HSE06 predicts that a (010)-oriented Ga5Co6Fe surface (space group Cmmm) (6.0 Å slab) has a computed band gap of 0.00 eV.